{"compound": "Li2BiSe3", "space_group": "P-1", "method": "r2SCAN", "volume per atom [Å³/atom]": 25}
{"compound": "NaFeO2", "space_group": "Pna21", "method": "HSE06", "calculated Eg^dir [eV]": 4.69, "density [g cm⁻³]": 3.38, "ΔE vs. competing phases [meV atom⁻¹]": -65, "experimental value": "density 3.36 g/cm³ (β, orthorhombic, calculated from X-ray cell)"}
{"compound": "K2Ag2HfTe4", "space_group": "C222", "method": "r²SCAN+rVV10", "total magnetic moment per atom [μB per atom]": 0.0}
{"compound": "BaSr2(PO4)2", "space_group": "R-3m", "method": "r2SCAN", "bulk modulus [GPa]": 91}
{"compound": "Ca2ZrO4", "space_group": "Pbam", "method": "G0W0 from r²SCAN", "smallest vertical quasi-particle gap at the G₀W₀ level with an r²SCAN reference [eV]": 6.24, "direct QP gap minus fundamental QP gap (G_0W_0 from r2SCAN) [eV]": 0.00}
{"compound": "Nb5H4", "space_group": "Cccm", "method": "r2SCAN", "volume per atom [Å³/atom]": 11}
{"compound": "Sc11Ru4", "space_group": "Fm-3m", "system": "(110) face", "method": "r2SCAN", "surface energy per unit area [J m-2]": 1.6}
{"compound": "Tl2CN2", "space_group": "P-1", "method": "HSE06+D3", "calculated bandgap energy [eV]": 2.1}